Simulation summary

Q: What does r2SCAN+SOC give for the point defect V_P× (site 3 of 4) in In₈P₇As in Pmmm (32-atom cell, chemical potentials of the pure elements) (remark: doubtful: it includes the strain energy of another functional's geometry)?
A: The formation energy is 0.0 eV.